Computed values

amorphous In-Ga-Zn oxide (In:Ga:Zn = 1:1:2), O atom (bonded to 1 In and 3 Zn; 3.12 Å from the defect) at an O vacancy (charge +2; the missing O was bonded to 1 In and 3 Zn; nearest metals In at 2.1 Å, Zn at 2.3 Å, Zn at 2.5 Å, Zn at 2.8 Å and Ga at 3.4 Å) by r²SCAN (remark: not checked against measurements; a learned potential made the glass; without the cell's charged background, about 0.2 eV higher per unit of positive charge; with the core hole its sign may differ) -> initial-state O 1s binding-energy shift (relative to its element's mean in the defect-free film) 0.24 eV, initial-state O 1s binding-energy shift (relative to the same atom without the defect) 0.18 eV
amorphous SiO2 with 1.4 free OH per nm², etch step (*O)3Si(OH) + HF(g) → (*O)2SiF(OH) + *OH (HF breaking the Si-O back bond), at the Si that starts bonded to O at 1.62, O at 1.64, O at 1.64 and O at 1.66 Å, whose 1.64 Å bond breaks, 1.45 nm² cell by HSE06-D3(BJ)//r2SCAN+rVV10 with a ωB97M-V cluster correction (remark: r2SCAN+rVV10 missed its lab check on barriers; a lower adsorbed state, with the proton already passed, may exist; one patch of a glass that a learned potential made; one site of one small amorphous model; the surface is metastable, as it has a lower form) -> activation barrier (from the adsorbed state) 1.18 eV
ZrBr2 (R-3) by r2SCAN+rVV10//rev-vdW-DF2 (remark: not checked against measurements; has imaginary modes; open d shells are described poorly without a U) -> harmonic enthalpy of formation at 298 K (from solid Zr and Br2 gas at 1 bar) -1.646 eV/atom
CrO3 → CrO2 + O (gas phase) by r2SCAN-D4//ωB97X-D3(BJ) (remark: not checked against measurements; the double hybrid and the other functionals disagree) -> bond dissociation energy at 0 K 5.01 eV
the reaction C2H6* → C2H5* + H* on Si-terminated tetragonal WSi2(112) by harmonic transition-state theory on rev-vdW-DF2 (remark: this method missed its lab check on barriers) -> log10 of the forward rate constant in s⁻¹ (200 °C) -1.2, log10 of the forward rate constant in s⁻¹ (300 °C) 1.0, log10 of the forward rate constant in s⁻¹ (400 °C) 2.5, log10 of the backward rate constant in s⁻¹ (300 °C, per site at unit coverages) -5.6, log10 of the reaction probability per collision from the gas (300 °C) -11.0
the aqueous cleavage of the Ge-Ge bond of Ge(OH)3-GeH3 (a cluster model of germanium) by HF, 3 further explicit waters, etchant at 1 mol/L, associative path by ωB97M-V/SMD//B3LYP-D4 (remark: this method missed its lab check; in ωB97M-V/SMD it lies below a neighboring minimum, so is no barrier from that side) -> Gibbs energy of the first transition state relative to the separated reactants (Ge-F forms and H transfer, 25 °C) 43.7 kJ/mol, Gibbs energy of the second transition state relative to the separated reactants (Ge-Ge breaks, 25 °C) 155.7 kJ/mol, Gibbs energy of the third transition state relative to the separated reactants (H transfer, 25 °C) 143.5 kJ/mol
overall reaction TiCl4(g) + 3 SiH2Cl2(g) = TiSi(s) + 2 SiCl2(g) + 6 HCl(g) by ωB97M-V with measured sublimation enthalpies and rev-vdW-DF2's formation energy of the solid (remark: this method missed its lab check) -> reaction enthalpy at 298 K 6.46 eV
one Ag atom on substrate-free monolayer 1H-MoS2 with an isolated O_S point defect in the top S sublayer, at its adsorption site for approach from above by r2SCAN+rVV10 -> Bader charge of Ag 0.36 e, Hirshfeld moment of Ag 0.40 μB, net spin moment 1 μB, shortest Ag-O distance 2.46 Å, shortest Ag-S distance 2.74 Å
substitutional germanium impurity on a host site 4.6 Å below the stepped (211) face of iridium by RPBE on rescaled rev-vdW-DF2 geometries (remark: the same calculation in rev-vdW-DF2 missed its lab check on pure metals) -> substitution energy (Ge taken from solid Ge, Ir returned to solid Ir) 0.59 eV
CH3CH2CH2C surface species on NiSi(010) with Ni and Si in the outermost layer (axis lengths b < a < c) by r2SCAN+rVV10//rev-vdW-DF2 (remark: the same calculation in rev-vdW-DF2 missed its lab check) -> formation energy (against CH4(g) and H2(g)) 2.75 eV
distorted cubic TaN(100) without adsorbates, Si atom (bonded to N and 3 C; one of 2 alike) of intact adsorbed SiMe3(NHSiMe3), adsorbed at an areal density of 0.65/nm² by PBEsol ΔSCF on r2SCAN+rVV10 geometries (remark: its lab check passed, but had no case like this; the thin slab distorts; the surface is metastable, as it has a lower form; the slab is probably too thin, so it may be 0.4 eV off; at best metastable, as a reacted form is lower; the hole is probably overscreened in this small cell) -> core-level Si 2p3/2 binding energy (from the Fermi level, calibrated to one measured line) 102.29 eV
clean a-InGaZnO4 slab, C atom (bonded to 2 H, C and S) of intact adsorbed EtSH, adsorbed at an areal density of 0.86/nm² by r2SCAN ΔSCF on r2SCAN+rVV10 geometries (remark: its lab check passed, but had no case like this; one small patch, and a learned potential made the glass; at best metastable, as a reacted form is lower) -> core-level C 1s binding energy (from the vacuum level of the adsorbate-free surface, calibrated to one measured line) 291.33 eV
Pca2₁ Hf0.75Zr0.25O2 with an uncompensated oxygen-vacancy concentration of 1.56% of the O sublattice, mechanically free, single SQS configuration Hf24Zr8O63, uniform polarization flip, spacer layers turn polar and polar layers turn into spacers by r2SCAN+rVV10 (remark: not checked against measurements; another path to the same state is lower) -> switching barrier 105.8 meV per formula unit
Si4O5N2 on Si(001), N atom (bonded to 3 Si at 1.70 to 1.71 Å; 3.7 Å into the amorphous Si4O5N2 from the interface) in a stack by PBEsol ΔSCF on HSE06 geometries (remark: atoms' shifts narrowly missed their lab check; one small model of the interface) -> core-level N 1s binding-energy shift (relative to the mean line inside the amorphous Si4O5N2) 0.05 eV, initial-state part of the N 1s shift (relative to the mean line inside the amorphous Si4O5N2) -0.15 eV, final-state (screening) part of the N 1s shift (relative to the mean line inside the amorphous Si4O5N2) 0.20 eV
dissociative attachment of a free electron to MoF2Cl2 (gas phase, products MoFCl2⁻ and F) by CCSD(T)//ωB97X-D3(BJ) (remark: not checked against measurements) -> thermochemical threshold energy at 0 K 2.40 eV
neutral C atom interacting with a neutral Ag atom in vacuum, lowest-energy electronic solution found, vs. two non-interacting atoms by scalar-relativistic Hartree-Fock (remark: not checked against measurements) -> interaction energy (0.15 Å apart) 9289.0 eV, interaction energy (0.2 Å apart) 5475.1 eV, interaction energy (0.25 Å apart) 3442.0 eV, interaction energy (0.3 Å apart) 2252.3 eV, interaction energy (0.35 Å apart) 1534.7 eV, interaction energy (0.4 Å apart) 1087.8 eV
conversion of one adsorbed Si2H6 to 2 adsorbed SiH3 species on the molybdenum (110) surface precovered by (CH3)3CN at an areal density of 2.9 per nm², cell cross-section 1.75 nm^2 by r2SCAN+rVV10//rev-vdW-DF2 (remark: not checked against measurements; it may split as it lands; an adsorbed state may be short-lived) -> reaction energy (each species adsorbed separately) -4.31 eV
MgRuSn4 (I4/mcm), after r2SCAN structural relaxation by LAK + Boltzmann transport with a constant mean free path (remark: not checked against measurements) -> transverse orbital magnetoresistance Δρ/ρ (averaged over three axes, with field times mean free path at 100 T nm) 4.7 %, transverse orbital magnetoresistance Δρ/ρ (averaged over three axes, with field times mean free path at 1000 T nm) 130 %, longitudinal orbital magnetoresistance Δρ/ρ (averaged over three axes, with field times mean free path at 100 T nm) 1.8 %, longitudinal orbital magnetoresistance Δρ/ρ (averaged over three axes, with field times mean free path at 1000 T nm) 20 %
interstitial H in amorphous In-Ga oxide (In:Ga = 2:1), 180-atom sample no. 3 by DD-PBE0 + transition-state theory with r2SCAN prefactors (remark: a learned potential made the glass; the activation energy is too high, to judge by measurements) -> activation energy of the defect's diffusivity (charge +1, 100 to 400 °C) 1.47 eV, log10 of the diffusivity's Arrhenius prefactor in cm²/s (charge +1, 100 to 400 °C) -0.9
Ni adatom on free-standing graphene with a divacancy having 4 edge C atoms substituted by O, at the minimum-energy position by r2SCAN+rVV10 -> distance from the sheet's mid-plane 0.31 Å, Bader charge of Ni 0.81 e, Hirshfeld moment of Ni 1.06 μB, net spin moment 1.98 μB, shortest Ni-C distance 1.83 Å, shortest Ni-O distance 1.94 Å
production of NH2⁻ plus Ru(NH2)2 by dissociative attachment of a free electron to vapor-phase Ru(NH2)3 by B2GP-PLYP-D3(BJ)//ωB97X-D3(BJ) (remark: not checked against measurements; a ground state's spin is unsure) -> thermochemical threshold energy at 0 K 2.71 eV
dissociation of adsorbed NH3 into adsorbed NH2 and H on Cu(111) by RPBE//rev-vdW-DF2 -> activation barrier from the adsorbed reactant 1.77 eV, energy of the transition state relative to the gas-phase reactant 1.56 eV
amorphous HfO2 film surface with an areal OH density of 6.7/nm², reaction O-H* + MoO2Cl2 → O-MoO2Cl* + HCl, lateral cell area 1.19 nm², under 10 Pa of gas by transition-state theory on ωB97M-V//r2SCAN+rVV10 (remark: r2SCAN+rVV10 missed its lab check on sticking probabilities; a lower path may exist; one patch of a glass that a learned potential made; with estimated vibrations) -> log10 of the net rate per site in s⁻¹, ignoring competing reactions (150 °C) 4.2, log10 of the net rate per site in s⁻¹, ignoring competing reactions (250 °C) 4.2, log10 of the net rate per site in s⁻¹, ignoring competing reactions (350 °C) 4.2, log10 of the net rate per site in s⁻¹, ignoring competing reactions (450 °C) 4.1
neutral Ni atom interacting with a neutral Zr atom in vacuum, lowest-lying state found, central collision (b = 0), energy in the centre-of-mass frame by scalar-relativistic Hartree-Fock (remark: not checked against measurements) -> distance of closest approach (at 10 eV) 1.591 Å, distance of closest approach (at 30 eV) 1.279 Å, distance of closest approach (at 100 eV) 1.015 Å, distance of closest approach (at 300 eV) 0.801 Å, distance of closest approach (at 1000 eV) 0.600 Å, distance of closest approach (at 3000 eV) 0.4189 Å
V_Si near the Si3N4/Si(001) interface, Si side of interface 2, 9.3 Å in, site bound to 4 Si by HSE06 (remark: one site in one model; a nearby site is lower; a lower state of another sort isn't counted; the defect moves or rebonds away from this site; this method missed its lab check) -> effective correlation energy U (charge 0) 0.57 eV, effective correlation energy U (charge -1) 0.23 eV
the reaction CH3N(C)CH2C* + O* → CH3N(C)CHC* + OH* on Ni(111) by rev-vdW-DF2 -> C-H distance in the transition state (breaking bond) 1.45 Å, H-O distance in the transition state (forming bond) 1.23 Å, magnitude of the transition state's imaginary frequency (rigid slab) 1492 cm-1, net Bader charge on the adsorbate in the transition state -1.30 e, zero-point correction to the forward barrier -0.15 eV
atomic F adsorbed on W(110), with half a layer of O in threefold hollows (2×1), coverage 0.88 per nm² by r2SCAN+rVV10 (remark: not checked against measurements) -> adsorption energy (negative if bound) -4.88 eV, adsorption energy (against half a free F2 molecule) -4.01 eV
initially bare CoSi2(111), ending in a Si-Co-Si trilayer, after adsorbing 16.4 F per nm², 1.10 nm^2 surface supercell by r2SCAN+rVV10 (remark: a rebuilt layer, which a real surface needn't reach; from a provisional projection; r2SCAN+rVV10's magnetism here may be an artefact) -> mean ICOHP of the intact back bonds to Co before the modification (surface Si bonded to 3 F of the added atoms) -2.30 eV, mean ICOHP of the intact back bonds to Co after the modification (surface Si bonded to 3 F of the added atoms) -3.58 eV
wurtzite AlN with In on 16.7% of the cation sites, (0001) film at +1% biaxial strain, one quasi-random Al40In8N48 cell, uniform polarization reversal through the layered hexagonal structure by LDA (remark: not checked against measurements) -> switching barrier 414.7 meV per formula unit, energy of the reversed state relative to the start, with the dopants left in place 0.2 meV per formula unit, spontaneous polarization (half the charge switched along c) 127.3 μC/cm²
VSi2 (P6222), (11-22) surface, outer planes as cut: VSi2/VSi2/VSi/Si at depths of 0.0/0.3/0.6/0.7 Å by RPBE//rev-vdW-DF2 (remark: not checked against measurements) -> surface energy 2.0 J/m²
monoclinic P21/c HfO2 with 9.38% cation-site Mn doping and 4.69% of O sites vacant for charge compensation, fully relaxed, single Hf29Mn3O61 SQS by r²SCAN (remark: not checked against measurements) -> mean optical permittivity 4.48
gas-phase reaction AlH2(OMe) → AlH + MeOH by transition-state theory on CCSD(T)//PBE0-D3(BJ) (remark: not checked against measurements) -> log10 of the high-pressure rate constant in s⁻¹ (200 °C) -19.3, log10 of the high-pressure rate constant in s⁻¹ (300 °C) -13.5, log10 of the high-pressure rate constant in s⁻¹ (400 °C) -9.5